Computed values

wurtzite ZnSe (P63mc), -2.25% uniaxial strain along [1-100], other dimensions held by Stillinger-Weber (force field) → energy relative to the unstrained cell 3.614 meV/atom, uniaxial stress, positive in tension -2.311 GPa
tetragonal SnSe (I4/m) by HSE06 hybrid DFT → computed smallest direct gap 1.794 eV; vs measured: SnSe (Pnma): smallest direct gap = 1.3 eV
cubic Co3Ge (Fm-3m) by r2SCAN meta-GGA → lattice constant a 5.650 Å, density 9.184 g/cm³, mean distance to the nearest neighbour 2.447 Å
CaPAsO6 (P312) by r2SCAN meta-GGA (remark: doubtful) → hole mass (harmonic mean over directions) 6.104 m_e
orthorhombic In5P2Sb3 (Immm), +3.38% shear strain between [100] and [001] by HSE06 hybrid DFT → computed band gap 0.0 eV
tetragonal BaNdV2O5 (P4/mmm) by MACE-MPA-0 (machine-learned potential) → elastic constant C44 39.19 GPa, Poisson's ratio (Hill average) 0.328, longitudinal speed of sound in a polycrystal 5.515 km/s, transverse speed of sound in a polycrystal 2.792 km/s, elastic Debye temperature 385.5 K
tetragonal Ti2MnFeIr2Al2 (P-4m2) by SCAN+rVV10 → net magnetic moment 0.1 μB/atom
cubic DyLi2Pb (Fm-3m) by DFT (PBEsol) → density 7.830 g/cm³
cubic VS2 (Pa-3) by r2SCAN meta-GGA → net magnetic moment 1.0 μB/atom
Ta4BC (P4/mbm) by HSE06 hybrid DFT → density of states within about 0.4 eV of the Fermi level 0.365 states/eV per atom
TiMn2Ga (Fm-3m), on the lattice of TiRu2Ga by r2SCAN meta-GGA (remark: doubtful) → mean distance to the nearest neighbour 2.627 Å, mean distance from the Mn site to its 8 nearest neighbours 2.627 Å
monoclinic Pb2SnZnSe4 (Pm) by PET-OMat-S (machine-learned potential) → volume 33 Å³/atom
orthorhombic In5PAs4 (Imm2) by DFT-LDA → computed band gap 0.0 eV
monoclinic CF2OS (P21/c), -2.25% biaxial strain in the (010) plane, other dimensions held by r2SCAN+rVV10 → mean electron effective mass 3.08 m_e
tetragonal Sr2Pt4Si3 (I-4m2) by DFT (PBEsol) → formation energy -0.9 eV/atom
rhombohedral Mg2ScBiO6 (R3) by MACE-MPA-0 (machine-learned potential) → formation energy -2.4 eV/atom
monoclinic Sn2Ge5Se3Te4 (Cm), +3% biaxial strain in the (100) plane, other dimensions held by r2SCAN meta-GGA → mean distance to the nearest neighbour 2.743 Å, shortest distance from Ge to its first shell of neighbours 2.602 Å, longest distance from Ge to its first shell of neighbours 3.732 Å
hexagonal TaWN2 (P-6m2), -3.6% biaxial strain in the (0001) plane by DFT (PBEsol) → volume 10 Å³/atom
MgGaScSe2STe (P1), on the lattice of MgGaAlSe2STe by r2SCAN meta-GGA → mean electron effective mass 0.61 m_e
hexagonal La12PdAuIn4 (P-62m) by DFT (PBEsol) → volume 30 Å³/atom
In3Al3As4Bi2 (Cm), on the lattice of In3Al3As4Sb2 by r2SCAN meta-GGA → mean distance to the nearest neighbour 2.547 Å, mean distance from the Bi site to its 4 nearest neighbours 2.727 Å
monoclinic Pb3Sb2O8 (C2/m), +3% biaxial strain in the (001) plane by rev-vdW-DF2 → mean electron effective mass 0.36 m_e
trigonal SrHfTeO6 (P312) by SevenNet-l3i5 (machine-learned potential) → lowest optical phonon at the zone centre (negative if imaginary) 90.81 cm⁻¹
trigonal GeSb4Te7, +4.5% shear strain between [11-20] and [1-100] by B1WC (remark: doubtful) → computed band gap 0.6 eV; vs measured: GeSb4Te7 (amorphous): optical gap = 0.5 eV (film, optical transmission)
tetragonal PbZn4Se5 (I-4m2) by MS2 → hole mass (harmonic mean over directions) 0.299 m_e
tetragonal FeIr4In3 (P4/mmm), on the lattice of FeIr4Al3 by DFT (PBEsol) → computed band gap 0.0 eV
tetragonal CrMnPt6 (P4/mmm), +2% biaxial strain in the (110) plane, other dimensions held by r2SCAN-L → net magnetic moment 0.9 μB/atom
SrPt2As (I-42d) by DFT (PBEsol) → volume 26 Å³/atom
tetragonal AgRuNi2C (P4/mmm), on the lattice of MgRuNi2C by AM05 (remark: doubtful) → net magnetic moment 0.0 μB/atom
monoclinic Rb2BaZn2S4 (C2/m) by SevenNet-0 (machine-learned potential) → lowest optical phonon at the zone centre (negative if imaginary) 38.90 cm⁻¹
orthorhombic MgBe3S3Se (Pmm2) by HSE06 hybrid DFT → computed smallest direct gap 3.760 eV
orthorhombic Zr4NiPd3Bi4 (Fmm2) by SOGGA11 (remark: doubtful: it includes the strain energy of another functional's geometry) → formation energy -0.5 eV/atom